r2SCAN meta-GGA run on rhombohedral CrFeO3 (R-3, rhombohedral) finished: highest spin moment of any atom = 3.766 Bohr magnetons